Computed values

1. Hf2Ta3C5 (R-3m): SevenNet-l3i5 (machine-learned potential) (remark: without LO-TO splitting) ω_max(Γ) 665 1/cm
2. Zr4MoN5 (R-3m), on the lattice of Ti4MoN5: GGA-PBE D(E) averaged from about 0.2 eV below to about 0.2 eV above EF 0.319 states/eV per atom
3. orthorhombic TiWAl2 (Pmmm, #47), applied [001]–[010] shear of +6.75%: rev-vdW-DF2 D(E) averaged from about 0.2 eV below to about 0.2 eV above EF 0.531 states/eV per atom, ⟨vF⟩ 4.093 10⁵ m/s
4. FeBr2, two-dimensional (2D) nanosheet, biaxial strain ε∥ = +3%: r²SCAN electron work function 5.4 eV
5. orthorhombic HfZrTi2Se8 (C222, #21): GGA-PBEsol ΔEf -1.0 eV per atom
6. Al2SeS (R3m): PBE+D3(BJ) static dielectric constant κ 8
7. orthorhombic Si2CGe (Pmn2_1, #31), -0.75% (001) biaxial strain: PET-MAD-S 1.6 (machine-learned potential) average volume per atom 15 A^3/atom
8. HfW2CN2 (P-3m1): MACE-MPA-0 (machine-learned potential) K0 252 GPa
9. tetragonal HfRuNiSi2 (I-4m2, #119): GGA-PBE D(E) averaged from about 0.2 eV below to about 0.2 eV above EF 0.449 states/eV per atom
10. rhombohedral Cd5S3Se2 (R3m, #160), +3% (0001) biaxial strain: GGA-PBEsol average electron effective mass 0.08 m_0
11. rutile CrO2: WC D(E) averaged from about 0.2 eV below to about 0.2 eV above EF 0.260 states/eV per atom, spin polarization near the Fermi level 100 %, maximum local spin moment 2.001 μ_B
12. trigonal Al8NAs4Sb3 (P3m1, #156), 0.5 GPa: GGA-PBEsol average volume per atom 23 A^3/atom